Calculated properties

r2SCAN on r2SCAN+rVV10 geometries predicts that a surface O atom (bonded to 2 Hf; 1.0 Å below the adsorbate-free surface's top heavy atom) beside the adsorbed product of the step O-H* + O-Hf(NEtMe)3* → (O)2Hf(NEtMe)2* + HNEtMe (earlier: Hf(NEtMe)4 binds at O-H and loses NEtMe as HNEtMe) on non-crystalline HfO2 carrying 6.7 OH per nm² of surface (coverage 0.84 per nm²) (remark: one small patch, and a learned potential made the glass; the product may have lower forms) has a Bader charge of O (ground state) of -1.25 e and a Bader charge of O (with the core hole, counting its charge) of -0.74 e.

r2SCAN+rVV10 predicts that the band of the O-H stretch of weakly hydrogen-bonded OH bonded to Si (the higher in wavenumber of 2 such; one mode per cell) at the reacting site before the step Hf-O-H* + AlMe3 → Hf-O-AlMe2* + CH4 (earlier: HfCl4 binds at O-H and loses Cl as HCl, then H2O replaces the grafted group's Cl with OH, releasing HCl (three times)) on SiO2(101) (α-cristobalite, 4.9 single silanols/nm²) (1.6 nm² cell) (remark: not checked against measurements) has an infrared intensity (per cell, field normal to the surface) of 3.5 km/mol.

DD-r2SCAN gives the C interstitial (C_i) in baddeleyite (zirconium(IV) oxide) (net spin 1 μB at charge -1 and 0 μB at charge -2, in a metastable form at charge -1) (remark: one charge is never the lowest (negative U); such barriers missed their lab check, and real ones can be far lower) a classical capture barrier from the configuration-coordinate curves (electron capture at charge -1) of 0.38 eV and a Marcus capture barrier (electron capture at charge -1) of 0.34 eV.

r2SCAN+rVV10 gives the reaction Si-O + HCl → Si-Cl + H-O of one molecule with one Si-O bond in amorphous Si4O5N2 (at one 1.64 Å bond picked as typical, with the attacked Si bonded to 3 O and 1 N, and the leaving O to 2 Si at an angle of 117° to the bond, at the transition state) (remark: a learned potential made the glass) a Bader charge of the attacked Si of 3.19 e, a Bader charge of the leaving O of -1.57 e, a Bader charge of the molecule's Cl of -0.65 e and a Bader charge of the transferred H of 0.61 e.

r2SCAN on r2SCAN+rVV10 geometries predicts that an N atom (bonded to 2 H, and to Si of the surface) of intact adsorbed NH2 on Si(100)-(2×1), with one H on each dimer atom (coverage 0.85 per nm²) (remark: at best metastable, as a reacted form is lower; a bond of the surface opens) has a Bader charge of N (ground state) of -1.60 e, a Bader charge of N (with the core hole, counting its charge) of -1.51 e and an adsorbate's gain of Bader electrons with the core hole (which overstates the charge transfer) of 0.25.

ωB97M-V with measured sublimation enthalpies gives the reaction of MoF5(g) with 5 Al(CH3)3(g) to give Mo(s), 5 Al(CH3)2F(g) and 5/2 C2H6(g) (remark: this method missed its lab check) a reaction enthalpy at 298 K of -9.02 eV.

G0W0@ωB97X-D3(BJ)//ωB97X-D3(BJ) gives gaseous SiCl2(OiPr) (name: dichloro(isopropoxo)silicon) (remark: not checked against measurements) a binding energy of occupied level 13 (counted from the highest, with levels of like energy grouped) of 14.5 eV, a binding energy of occupied level 14 (counted from the highest, with levels of like energy grouped) of 15.5 eV, a binding energy of occupied level 15 (counted from the highest, with levels of like energy grouped) of 15.8 eV, a binding energy of occupied level 16 (counted from the highest, with levels of like energy grouped) of 16.1 eV, a binding energy of occupied level 17 (counted from the highest, with levels of like energy grouped) of 16.3 eV and a binding energy of occupied level 18 (counted from the highest, with levels of like energy grouped) of 18.0 eV.

harmonic transition-state theory on r2SCAN+rVV10//rev-vdW-DF2 gives CHCCH(O)CHCCH* → CHCCHCH(O)CC* + H* on Rh(100) (remark: the same calculation in rev-vdW-DF2 missed its lab check on barriers) a log10 of the forward rate constant in s⁻¹ (200 °C) of 5.2, a log10 of the forward rate constant in s⁻¹ (300 °C) of 6.7, a log10 of the forward rate constant in s⁻¹ (400 °C) of 7.7 and a log10 of the backward rate constant in s⁻¹ (300 °C, per site at unit coverages) of 6.4.

GGA-PBEsol predicts that P_Si at the CoSi2(111)/3C-SiC(111) coincidence interface with Si termination on both sides (one solute atom per 1.10 nm², matched at 9:13 surface cells, rotated by 13.9°, SiC strained by 1.5% and 1.5%) (remark: not checked against measurements; an idealized interface, with no sites tried inside the SiC) has a segregation energy from a substitutional site in bulk CoSi2 (negative if bound) (most stable site) of -0.64 eV.

rev-vdW-DF2 predicts that one Pd atom filling a monovacancy 3.0 Å beneath the Ru(10-10) surface has a height of Pd above the clean surface's top atoms of -3.01 Å, a displacement of Pd from the lattice site of 0.01 Å, a distance from Pd to the nearest Ru of 2.68 Å, a Bader charge of Pd of -0.24 e and a largest displacement of a host atom of 0.03 Å.

HSE06-D3//r2SCAN+rVV10 predicts that acetylacetone (enol) adsorbed on hydroxylated α-Al2O3(0001), with 5.1 terminal OH and 5.1 bridging OH per nm² (coverage 0.73 per nm², intact) (remark: not checked against measurements; a bond of the surface opens) has an adsorption energy (negative if bound) of -1.45 eV.

transition-state theory on HSE06//r2SCAN+rVV10 with r2SCAN+rVV10's prefactor predicts that a single Ni adatom on clean InP(110) (remark: the same calculation in r2SCAN+rVV10 missed its lab check on barriers; the adatom is metastable, as it's lower once it enters or rearranges the surface; it lies within the top layers, so is no ordinary adatom) has a rate per path of hopping in the easiest direction (25 °C) of 1800 s⁻¹, a rate per path of hopping in the easiest direction (100 °C) of 140000 s⁻¹, a rate per path of hopping in the easiest direction (250 °C) of 1.9e+07 s⁻¹ and a rate per path of hopping in the easiest direction (400 °C) of 3e+08 s⁻¹.

HSE predicts that Cl interstitial defect near the interface between SiO2 and the underlying Si3N4 (2.5 Å into the amorphous SiO2 from interface 2, bonded to 1 N at charge +1, bonded to 1 Si at charge -1) (remark: one site in one model; this method missed its lab check) has a transition level above valence band of amorphous Si3N4 (0/-1) of 1.22 eV, a transition level below conduction band of amorphous Si3N4 (0/-1) of 3.23 eV, a transition level above valence band of amorphous SiO2 (0/-1) of 3.56 eV and a transition level below conduction band of amorphous SiO2 (0/-1) of 3.91 eV.

DD-PBE0 on r2SCAN geometries gives an extra Ni atom in amorphous fluorosilicate glass (SiOF) with 7% F (charge +2, Fermi level at mid-gap, mean over cells' lowest sites) (remark: not checked against measurements; the glass is a bond-switching model) a solution energy (against a free Ni atom) of -1.28 eV.

r2SCAN on r2SCAN+rVV10 geometries gives a C atom (in a molecule with no bond to the surface; bonded to 3 H and C) of intact adsorbed Si(nPr)(OMe)3 on β-Si3N4(0001) termination carrying 6.0 NH2 + 6.0 NH per nm² (coverage 0.67 per nm²) a Bader charge of C (ground state) of -0.03 e, a Bader charge of C (with the core hole, counting its charge) of -1.11 e and an adsorbate's gain of Bader electrons with the core hole (which overstates the charge transfer) of 0.05.

r2SCAN+rVV10 on rev-vdW-DF2 geometries gives an ordered monolayer of the carboxylic acid C8H8O2 (R-COOH → RCOO* + ½ H2, R = benzyl) on bare TiN(100) surface (3.2 molecules per nm², 2 per cell) (remark: this kind of calculation missed its lab check; such changes were mostly too negative) a change in work function on coating of 0.37 eV.

GGA-PBEsol gives the band of the C-H stretch of CH3 bonded to N (the 5th highest in wavenumber of 6 such; one mode per cell) at the reacting site after the step Hf(NMe2)4 → Hf(NMe2)3* + NMe2* on bare AlN(10-10) (0.9 nm² cell) (remark: the product may have lower forms) a mean length of the stretching bonds of 1.116 Å.

r2SCAN+rVV10 predicts that one Ne atom in glassy GeSe2 (at one cell's bottleneck, centred 2.62 Å from the nearest atom of the undisturbed glass, closest contact Ne to Se 2.84 Å, at the transition state) (remark: a learned potential made the glass) has a harmonic wavenumber of the guest with the glass held still (highest mode) of 190 cm-1 and a harmonic wavenumber of the guest with the glass held still (2nd highest mode) of 130 cm-1.

HSE06 at r2SCAN's lattice gives a S atom occupying a Si lattice site (SSi) in 4H-carborundum (4H polytype, charge 0, Cs symmetry, local vibrational mode: the highest of 4 found about its light atoms, mostly of atoms other than the defect's S, in a phonon gap) (remark: its lab check passed, but had no case like this) a harmonic wavenumber of 738 cm-1.